First-principles data

PBE+U predicts that cubic PbTiO$_3$ (starting symmetry: Pmmm) has an energy relative to the P4mm phase of 25.48 meV/atom.